Formula, Symmetry, Case, Theory, Theoretical band gap [eV]
tetragonal SnZn2SiSb4, "I-4, No. 82", -, r2SCAN meta-GGA, 0.56
orthorhombic distrontium silicide, -, start: r²SCAN, GW (G₀W₀@r²SCAN), 0.93